When trigonal ordered AlAs0.25Sb0.75 in P3m1 is calculated with MACE-MPA-0 (machine-learned potential), the compression modulus is 55 GPa. We ran PET-OMAD-S+D3(BJ) (machine-learned potential) on triclinic ordered TaTe4I0.5Cl0.5 in P1 and found that its compression modulus is 37 GPa. We ran SevenNet-l3i5 (machine-learned potential) on Nb3Pd2 in I4/mmm and found that its compression modulus is 188 GPa. We ran PET-OMat-S (machine-learned potential) on orthorhombic MnAl2Ge in Cmcm and found that its compression modulus is 119 GPa. When monoclinic La8P4S3 in C2/m is calculated with r2SCAN meta-GGA, the compression modulus is 70 GPa. When tetragonal Ag2AuVS4 in I-42m is calculated with DFT (PBEsol), the compression modulus is 76 GPa. When orthorhombic TiNb3Mo4 in Pmmm is calculated with PET-OMat-S (machine-learned potential), the compression modulus is 197 GPa. When Y4BS3 in Cmmm is calculated with HSEsol, the compression modulus is 96 GPa. When tetragonal Co3Pt5 in P4/mmm is calculated with MACE-MPA-0 (machine-learned potential), the compression modulus is 248 GPa. When orthorhombic ordered MgZn0.5Cd1.5Hf in Fmmm is calculated with PET-OMat-S (machine-learned potential), the compression modulus is 75 GPa. We ran PET-OMat-S (machine-learned potential) on W2MoCo3 in Pmm2 and found that its compression modulus is 250 GPa. We ran DFT (PBEsol) on orthorhombic ordered Mg0.5Zn0.5Pd in Immm and found that its compression modulus is 134 GPa. When rhombohedral Sc4RhInGa2 in R-3m is calculated with DFT (PBEsol), the compression modulus is 94 GPa. When Ba2CaB2Se3S3 in P1 is calculated with PET-OMAD-S (machine-learned potential), the compression modulus is 38 GPa. When SnSbO2Cl in Cmcm is calculated with MACE-MPA-0 (machine-learned potential), the compression modulus is 52 GPa. We ran r2SCAN meta-GGA on monoclinic ordered Mg0.5Hg0.5Te0.25Se0.75 in Pm and found that its compression modulus is 46 GPa. We ran MACE-MPA-0 (machine-learned potential) on tetragonal Ti4Ag3AuZn8 in I4/mmm and found that its compression modulus is 104 GPa. We ran DFT (PBEsol) on orthorhombic YTaIr2Sb2 in Pmn2_1 and found that its compression modulus is 148 GPa. We ran MACE-MPA-0 (machine-learned potential) on trigonal NiRhF6 in P312 and found that its compression modulus is 52 GPa. When monoclinic Ni4Au2Cu2Ag in Cm is calculated with EAM (force field), the compression modulus is 118 GPa. When tetragonal Mg3VRh4 in P4/mmm is calculated with DFT (PBEsol), the compression modulus is 145 GPa. When orthorhombic ordered In4.5Ga0.5Sn in Pmmm is calculated with PET-OMAD-S (machine-learned potential) (remark: doubtful: it relaxed to a cell whose proportions differ from the given one's by over 8%), the compression modulus is 43 GPa. When tetragonal FeCo2Pt in P4/mmm is calculated with DFT (PBEsol), the compression modulus is 227 GPa. When monoclinic Pt5Cu7 in C2/m is calculated with MEAM (force field), the compression modulus is 179 GPa.